HfNbTi2O8 (Pmmm), -3.6% biaxial strain in the (001) plane by r2SCAN -> largest O–ligand distance in the first coordination shell 2.057 angstrom, strain perpendicular to the (001) plane 1.612 %
Ag3Cu5O4 (Cm), +0.8% uniaxial strain along [001] by PBEsol -> largest O–ligand distance in the first coordination shell 1.840 angstrom, average transverse strain -0.403 %
titanium(IV) oxide(B), -0.8% biaxial strain parallel to (001) by PBE -> largest O–ligand distance in the first coordination shell 2.174 angstrom, strain perpendicular to the (001) plane 0.746 %
plumbous oxide (No. 31), -0.75% biaxial strain parallel to (010) by rev-vdW-DF2 -> largest O–ligand distance in the first coordination shell 2.432 angstrom, strain perpendicular to the (010) plane 0.552 %
CdZn5O6 (Cm), -4.5% biaxial strain in the (010) plane by PBE -> largest O–ligand distance in the first coordination shell 2.186 angstrom, strain perpendicular to the (010) plane 5.478 %
GeSi2O6 (No. 5), +2% biaxial strain parallel to (001) by PBEsol (remark: doubtful) -> largest O–ligand distance in the first coordination shell 1.760 angstrom
TaVO5 (No. 6), at a pressure of 9 GPa by LDA -> largest O–ligand distance in the first coordination shell 2.045 angstrom, relative volume change -8.613 %
ScPb2NbO6 (No. 25), -3% biaxial strain parallel to (010) by PBEsol -> largest O–ligand distance in the first coordination shell 2.170 angstrom, strain perpendicular to the (010) plane 2.142 %
Sn3ZnO4 (Pmm2), +3% biaxial strain in the (001) plane by PBE+D3(BJ) -> largest O–ligand distance in the first coordination shell 2.296 angstrom
ordered Zr0.5Ti0.5O2 (No. 8), +3% biaxial strain parallel to (001) by PBEsol -> largest O–ligand distance in the first coordination shell 2.490 angstrom, strain perpendicular to the (001) plane -2.559 %
CrMnO4 (No. 65) by PBEsol -> largest O–ligand distance in the first coordination shell 1.891 angstrom
ordered Mg0.2Zn0.8O (No. 8), +1% biaxial strain parallel to (100) by PBE -> largest O–ligand distance in the first coordination shell 2.016 angstrom, strain perpendicular to the (100) plane -1.039 %
TiVP4O14 (P1), -1% biaxial strain in the (001) plane by PBE -> largest O–ligand distance in the first coordination shell 1.622 angstrom, strain perpendicular to the (001) plane 1.053 %
Pb6OTe5 (No. 12), +1.2% biaxial strain parallel to (001) by PBE -> largest O–ligand distance in the first coordination shell 2.257 angstrom, strain perpendicular to the (001) plane -0.625 %
ScCu2InO4 (No. 10), uniaxially strained by -3% along [100] by PBEsol -> largest O–ligand distance in the first coordination shell 1.826 angstrom, average transverse strain 0.779 %
VNbO4 (No. 47) by PBE -> largest O–ligand distance in the first coordination shell 2.046 angstrom